Computed values

CdS (P3m1) by r²SCAN → average electron effective mass 0.15 m₀; vs observed: CdS (phase not stated): electron mass 0.2 m_e (isotropic)
orthorhombic PbMgCs2 (Cmcm) by r²SCAN → average electron effective mass 0.14 m₀
In4Al3As4P3 (R3m), at 6 GPa by r²SCAN → average electron effective mass 0.36 m₀
elpasolite cesium sodium scandium chloride, with the lattice vectors of Cs2NaTbCl6 by PBEsol+U+D3(BJ) (remark: doubtful) → average electron effective mass 2.86 m₀
tetragonal NbLaS4 (I41/a) by PBEsol (remark: doubtful) → average electron effective mass 1.41 m₀
tetragonal tristrontium aluminate (I4/mmm), -2.4% (100) biaxial strain by PBEsol+D3(BJ) → average electron effective mass 0.57 m₀
triclinic AlPTe2Se2 (P1) by MS-PBEl → average electron effective mass 0.70 m₀
tetragonal MgNa2H4 (I4/mmm) by HSE06 (remark: doubtful) → average electron effective mass 0.58 m₀
monoclinic ordered Sn0.25Ge0.25Si0.5O2 (Pm), with the lattice vectors of TiGeSi2O8 by r²SCAN → average electron effective mass 0.41 m₀
hexagonal ZnMg2BN3 (P63/mmc), -2.25% equibiaxial strain in (0001), other strain components zero by r²SCAN → average electron effective mass 0.26 m₀
monoclinic C9H9ClO3 (P21), pressure: 0.5 GPa by rVV10 (remark: doubtful) → average electron effective mass 6.01 m₀
C16H4Br4N4 (P-1), +1.2% biaxial strain in the (100) plane by HSE06+D3 → average electron effective mass 3.51 m₀